Crystal  Space group  Case  Functional  Remark  Result
K₂NaGaAs₂  #72  (001) in-plane biaxial strain of -1%  PBEsol  doubtful  low-frequency dielectric constant 13.5
Pb₂HfTiO₆  #99  +1.5% biaxial strain in (100), no Poisson relaxation  r2SCAN  -  harmonic mean of the directional hole effective masses 0.590 m₀; E_strained − E_unstrained 5.050 meV atom⁻¹; mean in-plane normal stress in the tension-positive convention 3.804 GPa